{"formula": "CCHCHCC* → CCHCHC* + C* on Rh(100)", "xc": "optB88-vdW//rev-vdW-DF2", "remark": "not checked against measurements", "energy change of the surface reaction, each species adsorbed on its own [eV]": -0.90}
{"formula": "Al(CH₃)₂ + RuCl₄ → Al(CH₃)₂Cl + RuCl₃ reaction with all species adsorbed on Al/Ru-terminated RuAl(110)", "xc": "RPBE//rev-vdW-DF2", "remark": "this method puts whole depositions too far uphill", "energy change of the surface reaction, each species adsorbed on its own [eV]": 0.45}
{"formula": "surface reaction NH* + O* → OH* + N* on the Ir(100) surface", "xc": "rev-vdW-DF2", "remark": "not checked against measurements", "energy change of the surface reaction, each species adsorbed on its own [eV]": 0.25}
{"formula": "PF₃* → PF₂* + F* on Pt(111)", "xc": "r2SCAN+rVV10//rev-vdW-DF2", "remark": "not checked against measurements", "energy change of the surface reaction, each species adsorbed on its own [eV]": 0.95}